1. Ba<sub>3</sub>S<sub>2</sub>Se in P-3m1: MS-B86bl formation enthalpy -2.16 eV/atom
2. Zr<sub>3</sub>S<sub>2</sub>Se<sub>2</sub>Te<sub>2</sub> in C2/m: rev-vdW-DF2 formation enthalpy -1.31 eV/atom
3. HfScIn in P4/nmm: rMS-RPBEl formation enthalpy -0.25 eV/atom
4. LiHg<sub>2</sub>TlSe<sub>4</sub> in I-42m: PET-MAD-S 1.6 (machine-learned potential) formation enthalpy -0.51 eV/atom
5. Sc5In in P-62m: PBEsol formation enthalpy -0.15 eV/atom
6. Ta<sub>2</sub>WNbC<sub>4</sub> in Cmmm: PBEsol formation enthalpy -0.47 eV/atom
7. NbGa in Cmmm: r2SCAN+rVV10 formation enthalpy -0.32 eV/atom
8. MgCd<sub>2</sub>Sc<sub>6</sub>Zn<sub>3</sub> in Cmmm: HSE06 formation enthalpy -0.32 eV/atom
9. Mg<sub>2</sub>HgO<sub>3</sub> in Cmcm: PBEsol formation enthalpy -1.81 eV/atom
10. RhPtAl2 in I4/mmm: WC (remark: doubtful: it includes the strain energy of another functional's geometry) formation enthalpy -1.02 eV/atom
11. Sc<sub>4</sub>ZrRh in P4/mmm: PET-OMat-S (machine-learned potential) formation enthalpy -0.30 eV/atom
12. Ga4P3As in Amm2: LDA formation enthalpy -0.39 eV/atom